Relaxed structures from a DFT study of interstitial O at the threading screw (c-type) dislocation in GaN (P63mc)

They can include metastable forms and reference structures, such as a clean host or a free molecule. Learned potentials proposed many of the starting structures, and made any amorphous part.

The defect in the dipole's cell (Ga336N336O, charge +2), relaxed in r2SCAN:
673
Lattice="17.5781 -19.2567 2.5678 20.6375 19.2567 -2.5087 0 0 10.3674" pbc="T T T"
N 15.398 13.283 -1.361
N 16.97 10.53 -1.327
N 23.312 10.573 -1.312
N 24.9 13.332 -1.296
N 20.14 10.556 -1.242
N 18.558 13.308 -1.175
N 21.728 13.327 -1.158
N 23.304 16.093 -0.988
Ga 13.75 8.682 -0.902
Ga 26.518 8.74 -0.903
N 20.135 16.079 -0.935
Ga 15.356 11.431 -0.777
Ga 15.337 5.943 -0.655
Ga 24.895 6.021 -0.703
Ga 16.939 8.696 -0.676
Ga 23.318 8.744 -0.679
Ga 24.927 11.482 -0.739
Ga 20.127 8.723 -0.6
Ga 18.541 11.454 -0.608
Ga 21.732 11.475 -0.598
Ga 18.529 5.965 -0.514
Ga 21.71 5.997 -0.527
Ga 16.957 14.191 -0.546
Ga 23.331 14.223 -0.509
Ga 23.278 3.286 -0.374
Ga 20.142 14.209 -0.449
Ga 16.939 3.211 -0.332
Ga 20.119 3.231 -0.292
N 4.255 3.243 -0.248
Ga 18.553 16.949 -0.219
Ga 21.726 16.964 -0.217
Ga 12.196 0.458 0.018
Ga 15.376 0.464 -0.013
Ga 18.552 0.471 -0.004
Ga 21.71 0.491 -0.007
N 32.801 3.197 0.023
N 7.5 3.232 0.061
N 9.267 0.388 0.232
Ga 2.642 2.289 0.236
Ga 23.371 -2.253 0.398
Ga 5.834 2.286 0.355
Ga 34.47 2.262 0.402
Ga 13.821 -2.286 0.477
N 9.053 5.951 0.51
N 31.221 5.951 0.468
N 28.296 -3.238 0.567
Ga 31.249 2.255 0.706
N 29.549 3.185 0.655
N 10.618 8.704 0.712
N 29.655 8.728 0.724
N 29.818 -5.986 0.845
Ga 24.942 -5.084 0.826
N 8.95 -3.147 0.771
N 10.741 3.213 0.809
N 7.432 -5.925 0.912
Ga 12.241 -5.025 0.902
Ga 26.565 -2.643 0.89
Ga 10.634 -2.244 0.933
Ga 9.053 2.383 0.874
Ga 7.395 5.028 0.878
Ga 32.872 5.021 0.851
N 28.052 5.968 0.91
N 12.219 5.944 0.978
Ga 10.65 -7.77 1.134
Ga 26.56 -7.813 1.112
N 13.789 8.695 1.053
N 26.481 8.737 1.053
N 31.419 -3.213 1.215
Ga 8.983 7.772 1.163
N 15.385 11.446 1.176
N 24.898 11.5 1.216
Ga 28.179 -5.108 1.254
N 5.82 -3.163 1.313
N 26.394 3.253 1.28
Ga 29.697 5.031 1.302
N 15.365 5.92 1.301
N 24.867 5.99 1.251
N 16.956 8.691 1.277
N 23.298 8.738 1.274
N 18.549 11.466 1.344
Ga 9.065 -4.984 1.357
N 13.794 3.136 1.437
Ga 10.581 5.019 1.397
N 18.538 5.938 1.44
N 21.709 5.96 1.427
N 20.127 8.714 1.352
N 21.72 11.487 1.355
N 16.977 14.221 1.408
N 23.311 14.255 1.446
Ga 7.479 -7.767 1.489
Ga 29.748 -7.829 1.478
N 34.55 -3.189 1.548
N 27.85 0.392 1.543
Ga 12.161 7.779 1.55
Ga 28.111 7.815 1.529
N 20.139 14.238 1.504
Ga 29.784 -2.374 1.632
N 16.96 3.166 1.624
N 23.29 3.198 1.582
Ga 31.36 -5.087 1.732
N 7.168 -0.371 1.661
N 20.13 3.185 1.663
Ga 13.76 10.524 1.67
Ga 26.523 10.574 1.705
N 18.556 16.991 1.736
N 21.722 17.003 1.738
Ga 5.882 -5.029 1.78
N 4.177 -0.39 1.807
N 29.995 -0.41 1.849
Ga 27.991 2.4 1.794
Ga 26.489 5.117 1.789
Ga 15.344 7.777 1.847
Ga 24.914 7.84 1.832
Ga 7.403 -2.252 1.885
N 1.05 -0.411 1.86
N 33.004 -0.408 1.899
N 36.125 -0.422 1.936
N 15.406 0.393 1.942
N 21.741 0.429 1.949
N 24.907 0.415 1.881
Ga 13.746 5.023 1.871
Ga 16.952 10.525 1.905
Ga 23.33 10.573 1.92
Ga 15.376 13.253 1.873
Ga 24.934 13.322 1.933
N 12.248 0.289 1.972
N 18.573 0.418 1.951
N 29.145 0.474 2.034
Ga 18.538 7.793 1.996
Ga 21.727 7.817 1.991
Ga 20.14 10.55 1.99
Ga 12.223 2.217 2.052
Ga 16.939 5.04 2.095
Ga 23.312 5.081 2.061
Ga 18.553 13.282 2.057
Ga 21.74 13.306 2.072
Ga 4.262 -2.278 2.188
Ga 32.968 -2.314 2.201
Ga 24.886 2.341 2.242
N 2.63 2.353 2.192
Ga 20.127 5.058 2.151
Ga 23.335 16.058 2.24
N 15.4 -16.032 2.316
N 18.616 -16.022 2.256
N 17.011 -2.34 2.273
N 20.2 -2.328 2.259
Ga 8.809 0.343 2.308
Ga 15.369 2.285 2.313
N 5.812 2.382 2.304
Ga 20.146 16.038 2.295
N 13.834 -2.365 2.428
N 23.403 -2.328 2.355
Ga 18.542 2.301 2.388
Ga 21.715 2.318 2.375
N 34.47 2.336 2.361
N 17.003 -13.291 2.506
N 20.215 -13.285 2.515
N 18.609 -5.074 2.486
N 21.807 -5.066 2.548
N 18.608 -10.551 2.609
N 17.008 -7.817 2.63
N 20.211 -7.809 2.624
N 15.415 -5.085 2.58
Ga 2.624 0.464 2.594
Ga 5.728 0.475 2.585
N 13.788 -13.299 2.656
N 23.428 -13.288 2.697
N 15.401 -10.558 2.683
N 21.815 -10.548 2.692
N 26.611 -2.394 2.736
Ga 13.838 -0.463 2.748
Ga 16.989 -0.456 2.694
Ga 26.4 -0.472 2.721
Ga 20.15 -0.446 2.695
Ga 23.304 -0.431 2.71
Ga 34.581 0.441 2.71
Ga 37.702 0.455 2.679
N 31.283 2.354 2.668
Ga 17.028 -16.973 2.811
N 13.809 -7.822 2.791
N 23.41 -7.807 2.773
N 24.997 -5.065 2.777
Ga 31.596 0.495 2.815
N 8.968 2.271 2.83
N 7.424 5.062 2.832
N 32.851 5.072 2.805
N 12.196 -10.547 2.905
N 25.017 -10.549 2.93
N 12.23 -5.095 2.854
N 10.679 -2.424 2.893
Ga 18.6 -3.206 2.977
Ga 21.774 -3.196 3.022
Ga 4.212 3.214 2.979
Ga 15.422 -14.227 3.13
Ga 18.612 -14.221 3.064
N 10.609 -7.775 3.091
N 26.603 -7.794 3.066
Ga 15.435 -3.215 3.063
Ga 10.717 -0.538 3.105
N 9.03 7.768 3.121
Ga 21.797 -14.221 3.152
Ga 17.015 -11.473 3.239
Ga 20.2 -11.469 3.246
Ga 17.019 -5.966 3.203
Ga 20.194 -5.958 3.19
N 28.212 -5.054 3.203
Ga 32.91 3.205 3.236
Ga 15.426 -8.724 3.34
Ga 18.608 -8.717 3.26
Ga 21.787 -8.717 3.335
Ga 23.365 -5.964 3.34
N 9.011 -4.993 3.317
Ga 24.92 -3.21 3.271
Ga 7.382 3.179 3.274
N 29.639 5.012 3.259
Ga 13.827 -11.472 3.386
Ga 23.383 -11.472 3.412
N 7.434 -7.754 3.446
N 29.785 -7.801 3.434
Ga 13.848 -5.979 3.379
Ga 12.299 -3.245 3.359
N 10.625 4.97 3.358
N 12.201 7.753 3.507
N 28.068 7.792 3.485
Ga 12.236 -8.708 3.565
Ga 24.97 -8.72 3.56
N 29.903 -2.365 3.587
N 13.788 10.528 3.625
Ga 10.647 -11.469 3.674
Ga 26.552 -5.961 3.652
Ga 10.654 -5.936 3.72
N 31.405 -5.072 3.682
N 5.847 -4.979 3.738
N 27.93 2.303 3.727
N 26.447 5.067 3.742
Ga 8.978 5.92 3.734
Ga 31.292 5.942 3.693
N 26.488 10.566 3.66
Ga 28.211 -3.241 3.808
N 7.433 -2.17 3.844
Ga 29.658 3.18 3.835
N 13.791 4.985 3.828
N 15.373 7.764 3.802
N 24.888 7.819 3.785
N 15.378 13.302 3.824
Ga 9.064 -8.693 3.892
Ga 28.148 -8.725 3.897
N 18.547 7.783 3.948
N 21.718 7.804 3.943
Ga 10.569 8.689 3.94
N 16.964 10.537 3.857
N 20.137 10.557 3.942
N 23.31 10.572 3.873
N 24.899 13.331 3.888
Ga 9.082 -3.166 3.976
N 12.238 2.174 3.997
Ga 10.562 3.132 4.001
N 16.96 5.012 4.048
N 23.292 5.052 4.012
Ga 29.703 8.721 3.951
N 18.548 13.315 4.01
N 21.724 13.328 4.026
Ga 29.756 -5.989 4.086
Ga 7.481 -5.928 4.14
N 4.261 -2.231 4.144
N 20.129 5.031 4.103
Ga 28.107 5.973 4.136
N 32.997 -2.274 4.152
N 24.851 2.295 4.185
Ga 12.149 5.925 4.206
N 20.123 16.084 4.25
N 23.299 16.094 4.196
N 15.376 2.244 4.267
N 18.548 2.264 4.341
N 21.71 2.278 4.327
Ga 13.746 8.69 4.281
Ga 26.52 8.734 4.281
Ga 31.4 -3.296 4.444
Ga 15.347 11.444 4.405
Ga 24.927 11.481 4.445
Ga 5.904 -3.175 4.538
N 2.659 0.505 4.546
N 5.857 0.538 4.517
Ga 26.47 3.291 4.525
Ga 15.337 5.946 4.528
Ga 24.902 6.011 4.484
Ga 16.937 8.701 4.507
Ga 23.32 8.741 4.506
Ga 29.879 -0.668 4.609
N 16.97 -0.494 4.648
N 20.147 -0.483 4.648
N 37.698 0.494 4.632
Ga 20.128 8.723 4.583
Ga 18.537 11.458 4.575
Ga 21.731 11.475 4.587
Ga 16.945 14.2 4.638
N 13.773 -0.513 4.704
N 23.3 -0.476 4.66
N 26.401 -0.446 4.669
N 31.421 0.42 4.733
N 34.542 0.484 4.667
Ga 13.736 3.196 4.66
Ga 18.529 5.966 4.67
Ga 21.715 5.991 4.656
Ga 20.136 14.212 4.735
Ga 23.329 14.223 4.675
N 17.021 -16.917 4.767
Ga 34.549 -3.245 4.778
Ga 27.99 0.588 4.783
Ga 23.294 3.263 4.808
N 18.595 -3.229 4.931
Ga 7.513 -0.403 4.9
N 4.257 3.244 4.936
Ga 16.94 3.213 4.852
Ga 20.123 3.232 4.893
N 18.609 -14.172 5.018
N 15.389 -3.237 5.019
N 21.799 -3.221 4.978
Ga 4.272 -0.449 5.042
Ga 18.535 16.953 4.967
Ga 21.718 16.965 4.968
N 15.41 -14.18 5.085
N 21.805 -14.164 5.105
N 20.21 -5.964 5.144
Ga 1.082 -0.462 5.092
N 10.465 -0.409 5.085
Ga 24.848 0.544 5.125
N 17.007 -11.442 5.192
N 20.209 -11.437 5.198
N 18.609 -8.704 5.213
N 17.003 -5.97 5.157
N 24.997 -3.217 5.208
Ga 33.001 -0.529 5.158
Ga 36.134 -0.479 5.172
Ga 12.195 0.459 5.202
Ga 15.375 0.465 5.171
Ga 18.551 0.472 5.181
Ga 21.714 0.493 5.181
N 7.501 3.232 5.245
N 32.836 3.219 5.198
N 13.804 -11.447 5.34
N 15.403 -8.708 5.294
N 21.813 -8.704 5.288
N 13.794 -5.968 5.335
N 23.414 -5.963 5.293
N 12.165 -3.21 5.322
N 23.411 -11.447 5.366
N 9.267 0.388 5.417
Ga 2.646 2.29 5.42
Ga 15.443 -16.053 5.542
Ga 18.618 -16.046 5.485
N 12.197 -8.708 5.521
N 25.013 -8.717 5.515
Ga 16.997 -2.286 5.503
Ga 20.177 -2.278 5.488
Ga 5.835 2.286 5.539
N 10.606 -11.472 5.63
N 26.609 -5.957 5.607
Ga 23.35 -2.252 5.585
Ga 34.489 2.27 5.587
Ga 17.019 -13.299 5.736
Ga 20.199 -13.295 5.745
N 10.59 -5.939 5.679
Ga 18.601 -5.038 5.716
N 28.229 -3.186 5.746
Ga 13.82 -2.286 5.661
N 9.053 5.952 5.693
N 31.233 5.956 5.652
Ga 18.607 -10.545 5.84
N 9.02 -8.703 5.848
Ga 15.42 -5.042 5.811
Ga 21.783 -5.031 5.777
Ga 26.544 -2.255 5.827
N 29.596 3.19 5.797
Ga 13.84 -13.299 5.881
Ga 23.379 -13.304 5.924
Ga 15.424 -10.548 5.913
Ga 21.791 -10.547 5.922
N 28.193 -8.727 5.853
Ga 17.014 -7.794 5.861
Ga 20.198 -7.791 5.854
Ga 31.294 2.286 5.87
N 10.617 8.706 5.896
N 29.656 8.727 5.907
Ga 13.83 -7.794 6.021
Ga 23.381 -7.796 6.003
N 29.783 -5.956 6.039
Ga 24.96 -5.034 6.013
N 8.948 -3.148 5.955
N 10.742 3.213 5.993
Ga 32.885 5.03 6.038
Ga 12.238 -10.547 6.132
N 7.431 -5.926 6.096
Ga 12.241 -5.025 6.086
Ga 10.633 -2.245 6.118
Ga 9.054 2.382 6.058
Ga 7.395 5.029 6.062
N 28.066 5.961 6.091
Ga 24.975 -10.561 6.158
N 12.219 5.945 6.162
N 13.788 8.697 6.235
N 26.485 8.732 6.236
Ga 10.649 -7.771 6.318
Ga 26.559 -7.799 6.293
Ga 8.983 7.773 6.346
Ga 28.135 -5.034 6.427
N 31.365 -3.168 6.387
N 24.889 5.968 6.436
N 15.386 11.442 6.357
N 24.899 11.498 6.399
Ga 9.064 -4.985 6.541
N 5.818 -3.164 6.497
N 26.487 3.186 6.477
Ga 29.713 5.025 6.473
N 15.366 5.92 6.484
N 16.958 8.689 6.46
N 20.129 8.713 6.536
N 23.305 8.73 6.459
N 18.549 11.466 6.528
N 21.722 11.485 6.539
N 13.796 3.136 6.621
Ga 10.581 5.02 6.58
N 18.541 5.937 6.624
N 21.714 5.959 6.609
N 16.976 14.222 6.591
N 23.312 14.254 6.629
Ga 7.479 -7.769 6.673
Ga 29.736 -7.808 6.66
N 34.524 -3.174 6.734
Ga 12.161 7.78 6.733
Ga 28.114 7.809 6.711
N 20.139 14.238 6.687
Ga 29.708 -2.283 6.821
N 7.166 -0.371 6.845
N 28.237 0.378 6.849
N 16.963 3.166 6.808
N 20.139 3.184 6.847
N 23.309 3.203 6.762
Ga 31.331 -5.054 6.906
Ga 13.758 10.526 6.851
Ga 26.524 10.571 6.888
N 18.553 16.992 6.918
N 21.72 17.003 6.921
Ga 5.881 -5.029 6.964
N 1.036 -0.41 7.046
N 4.172 -0.39 6.991
Ga 28.14 2.333 6.958
Ga 26.518 5.08 6.963
Ga 15.344 7.777 7.03
Ga 24.923 7.827 7.013
Ga 7.401 -2.253 7.07
N 32.907 -0.397 7.111
N 36.086 -0.416 7.127
N 29.522 -0.295 7.116
N 15.408 0.393 7.126
N 18.579 0.419 7.136
N 21.758 0.432 7.137
N 24.934 0.446 7.074
Ga 13.746 5.023 7.055
Ga 16.953 10.523 7.088
Ga 23.333 10.568 7.103
Ga 15.378 13.247 7.051
Ga 24.934 13.321 7.116
N 12.249 0.289 7.156
Ga 12.224 2.217 7.236
Ga 23.319 5.082 7.241
Ga 18.539 7.792 7.179
Ga 21.73 7.816 7.173
Ga 20.141 10.55 7.173
Ga 18.553 13.282 7.239
Ga 16.941 5.04 7.278
Ga 20.131 5.058 7.334
Ga 21.741 13.304 7.255
N 18.622 -16.019 7.44
Ga 4.258 -2.279 7.372
N 20.205 -2.326 7.445
Ga 32.921 -2.314 7.391
N 2.626 2.353 7.376
Ga 24.912 2.351 7.413
Ga 23.334 16.058 7.423
N 15.414 -16.027 7.499
N 17.013 -2.339 7.457
N 23.406 -2.313 7.543
Ga 8.808 0.342 7.492
Ga 15.371 2.285 7.497
N 34.449 2.338 7.546
N 5.81 2.382 7.488
Ga 20.144 16.039 7.477
N 13.834 -2.364 7.612
Ga 18.548 2.301 7.571
Ga 21.729 2.32 7.556
N 17.007 -13.288 7.69
N 20.217 -13.282 7.699
N 18.611 -5.072 7.67
N 21.809 -5.058 7.731
N 13.797 -13.292 7.838
N 18.61 -10.548 7.793
N 17.01 -7.815 7.814
N 20.212 -7.806 7.808
N 15.416 -5.084 7.764
N 26.635 -2.271 7.838
Ga 26.553 -0.354 7.753
Ga 2.616 0.464 7.778
Ga 5.725 0.475 7.769
N 31.236 2.401 7.847
N 23.429 -13.287 7.881
N 15.404 -10.555 7.867
N 21.817 -10.544 7.876
Ga 13.84 -0.463 7.932
Ga 16.993 -0.456 7.877
Ga 20.162 -0.444 7.875
Ga 23.341 -0.42 7.887
Ga 34.523 0.445 7.904
Ga 31.413 0.534 7.911
Ga 37.68 0.455 7.864
Ga 17.036 -16.971 7.996
N 13.81 -7.821 7.974
N 23.414 -7.795 7.957
N 12.23 -5.095 8.038
N 25.008 -5.03 7.967
N 8.967 2.27 8.014
N 7.423 5.061 8.015
N 32.848 5.07 7.994
N 12.199 -10.544 8.088
N 25.017 -10.547 8.114
N 10.679 -2.424 8.077
Ga 18.615 -14.219 8.248
N 26.6 -7.791 8.25
Ga 15.437 -3.214 8.246
Ga 18.605 -3.204 8.16
Ga 21.787 -3.188 8.207
Ga 4.21 3.213 8.163
Ga 15.428 -14.222 8.315
Ga 21.798 -14.22 8.336
N 10.609 -7.775 8.274
Ga 10.717 -0.538 8.288
N 9.029 7.766 8.304
Ga 17.018 -11.47 8.423
Ga 20.202 -11.466 8.429
Ga 18.61 -8.714 8.444
Ga 17.02 -5.964 8.387
Ga 20.198 -5.954 8.373
N 28.19 -5.043 8.386
Ga 24.995 -3.143 8.387
Ga 32.888 3.201 8.43
N 29.632 5.035 8.44
Ga 15.428 -8.722 8.524
Ga 21.791 -8.71 8.517
Ga 23.377 -5.943 8.51
N 9.011 -4.993 8.501
Ga 12.3 -3.244 8.543
Ga 7.381 3.178 8.457
N 10.625 4.969 8.542
Ga 13.83 -11.467 8.57
Ga 23.383 -11.471 8.596
N 7.434 -7.756 8.63
N 29.781 -7.797 8.615
Ga 13.849 -5.978 8.563
Ga 12.237 -8.707 8.748
Ga 24.969 -8.717 8.741
N 12.202 7.749 8.691
N 28.067 7.802 8.667
Ga 26.547 -5.958 8.828
N 29.902 -2.463 8.76
N 13.797 10.516 8.807
N 26.488 10.57 8.843
Ga 10.651 -11.466 8.856
Ga 10.654 -5.935 8.904
N 31.41 -5.081 8.857
N 5.847 -4.98 8.922
N 27.931 2.334 8.919
N 26.442 5.083 8.915
Ga 8.978 5.919 8.918
Ga 31.291 5.951 8.876
Ga 28.16 -3.22 8.951
N 7.432 -2.171 9.028
N 13.791 4.983 9.012
N 15.376 7.759 8.985
N 24.887 7.824 8.966
Ga 9.064 -8.693 9.075
Ga 28.147 -8.723 9.078
Ga 29.634 3.235 9.065
N 18.549 7.78 9.132
N 21.717 7.807 9.126
Ga 10.569 8.684 9.124
Ga 29.703 8.725 9.135
Ga 9.082 -3.166 9.159
N 12.238 2.173 9.181
Ga 10.561 3.131 9.184
N 16.96 5.01 9.232
N 23.285 5.065 9.193
Ga 29.753 -5.98 9.252
Ga 7.481 -5.929 9.323
N 32.985 -2.281 9.337
N 4.261 -2.231 9.328
Ga 29.725 -0.672 9.331
N 20.129 5.03 9.286
Ga 28.099 5.99 9.32
N 24.829 2.332 9.364
Ga 12.149 5.923 9.39
N 15.376 2.243 9.45
N 18.546 2.263 9.524
N 21.708 2.279 9.51
Ga 31.401 -3.316 9.635
O 26.324 -0.198 9.646
Ga 5.903 -3.175 9.722
N 2.655 0.504 9.729
N 5.856 0.538 9.7
Ga 26.449 3.321 9.696
N 16.971 -0.495 9.831
N 20.149 -0.485 9.829
N 23.309 -0.477 9.842
N 34.507 0.48 9.85
N 37.686 0.493 9.815
Ga 13.735 3.195 9.844
N 13.774 -0.513 9.887
N 31.298 0.375 9.873
Ga 27.964 0.629 9.898
N 17.013 -16.917 9.952
Ga 34.544 -3.242 9.959
N 18.6 -3.229 10.115
Ga 7.512 -0.403 10.084
N 18.607 -14.174 10.202
N 15.391 -3.237 10.202
N 21.815 -3.219 10.165
Ga 4.269 -0.448 10.225
N 15.407 -14.182 10.27
N 21.804 -14.165 10.289
N 17.004 -5.97 10.341
N 20.21 -5.963 10.327
Ga 1.075 -0.461 10.273
Ga 32.924 -0.514 10.299
Ga 36.112 -0.477 10.349
N 10.466 -0.408 10.268
Ga 24.789 0.608 10.304
N 17.006 -11.444 10.376
N 20.208 -11.438 10.382
N 18.609 -8.704 10.397
N 25.028 -3.22 10.367
N 13.803 -11.448 10.525
N 23.41 -11.448 10.55
N 15.403 -8.709 10.478
N 21.81 -8.707 10.47
N 13.794 -5.967 10.519
N 23.405 -5.973 10.468
N 12.166 -3.21 10.506
Ga 15.431 -16.057 10.727
Ga 18.613 -16.048 10.669
N 12.198 -8.706 10.704
N 25.012 -8.719 10.699
Ga 17 -2.286 10.686
Ga 20.184 -2.279 10.671
N 10.606 -11.466 10.813
N 26.616 -5.964 10.794
Ga 17.017 -13.301 10.919
Ga 20.197 -13.297 10.928
N 10.591 -5.938 10.862
Ga 18.601 -5.038 10.9
Ga 18.606 -10.546 11.024
N 9.02 -8.7 11.031
N 28.197 -8.732 11.036
Ga 17.014 -7.794 11.045
Ga 20.197 -7.791 11.038
Ga 15.421 -5.041 10.995
Ga 21.782 -5.031 10.961
Ga 13.837 -13.301 11.066
Ga 23.378 -13.305 11.108
Ga 15.424 -10.548 11.097
Ga 21.789 -10.55 11.105
Ga 13.83 -7.793 11.205
Ga 23.376 -7.807 11.187
Ga 24.975 -10.565 11.342
Ga 12.239 -10.545 11.316
